Computed values

Compound & Space group & Theory & Result \\
\hline
Zn2NiCo & Cmmm & DFT-r2SCAN & real part of the dielectric function at 633 nm -5.9; imaginary dielectric function ε2(633 nm) 21 \\
Ga3InCu4La2 & P-4m2 & DFT-r2SCAN & number of 5d electrons per lanthanum atom in filled states 2.2; EF-referenced center of mass of the occupied La 5d partial DOS -2.22 eV; number of 4f electrons per lanthanum atom in filled states 0.1; EF-referenced center of mass of the occupied La 4f partial DOS -1.68 eV; number of 3d electrons per copper atom in filled states 9.7; EF-referenced center of mass of the occupied Cu 3d partial DOS -3.16 eV \\
ordered Zr0.5Ti1.5Mo & P4/mmm & DFT-r2SCAN & average atomic basin volume of zirconium from Bader analysis 21.8 Å3; average atomic basin volume of titanium from Bader analysis 12.2 Å3; average atomic basin volume of molybdenum from Bader analysis 22.6 Å3 \\
AgCs4Br2Cl & P2/m & r2SCAN+rVV10 & number of 3p electrons per chlorine atom in filled states 5.8; occupied Cl 3p band centre relative to the VBM -2.94 eV \\
Mn6Ta5Ti & Cmmm & DFT-r2SCAN & Ti 3d partial density of states at the Fermi level per eV per Ti atom 0.15; Ta 5d partial density of states at the Fermi level per eV per Ta atom 0.13; Mn 3d partial density of states at the Fermi level per eV per Mn atom 0.51 \\
BNH2F2 & Cmc21 & r2SCAN+rVV10 & E_f -1.81 eV per atom \\
AlV6Ta & Amm2 & DFT-r2SCAN & total spin moment (SOC included) 0.11 μB per formula unit \\
Al4CuPdBa2 & Amm2 & DFT-r2SCAN & DOS at EF 0.48 per eV per atom \\
Ag4Hf3 & I4/mmm & DFT-r2SCAN & average QTAIM charge of Hf 1.07 e; average QTAIM charge of Ag -0.77 e \\
Na2K4SbAs & P-6m2 & r2SCAN+rVV10 shifted to the HSE06 gap & computed optical absorption onset relative to Eg 0.24 eV; E_onset (direct absorption, α = 10/μm) 2.07 eV; absorption coefficient at 589 nm from direct transitions 12 per μm; ideal PCE at 0.5 μm absorber thickness (direct transitions only) 22.1 % \\
BiAg7F12 & R-3 & DFT-r2SCAN & Ag 4d partial density of states at the Fermi level per eV per Ag atom 0.87; Bi 6s partial density of states at the Fermi level per eV per Bi atom 0.027; Bi 6p partial density of states at the Fermi level per eV per Bi atom 0.026; F 2p partial density of states at the Fermi level per eV per F atom 0.24 \\
Nb2Sr4O9 & Immm & DFT-r2SCAN & a-axis hole effective mass 1.1 m0 \\
MgNiCoF6 & P-31c & r2SCAN+U & first-neighbor distance r(Mg–F) 1.98 Å; first-neighbor distance r(Ni–F) 2.03 Å; first-neighbor distance r(Co–F) 2.04 Å \\
MnSrNaBr5 & C2/c & r2SCAN+U+rVV10 & electron DOS mass mde 0.41 m0; electron effective density of states (Nc) at 300 K 6.5e+18 per cm³; energy separation to the next conduction band of the same spin 0.24 eV; effective mass (holes) 4.4 m0; hole DOS mass mdh 3.7 m0; effective valence band density of states (300 K) 1.8e+20 per cm³ \\
AuPd2Mo & R3m & DFT-r2SCAN & elastic stiffness constant C11 229 GPa; elastic stiffness constant C12 213 GPa; elastic stiffness constant C13 134 GPa; elastic stiffness constant C33 288 GPa; elastic stiffness constant C44 45.0 GPa; elastic stiffness constant C14 -9.1 GPa \\
Sr4PtIn & C2/c & DFT-r2SCAN & resistivity–mean free path product along the worst axis 40.4 ×10⁻¹⁶ Ω m² \\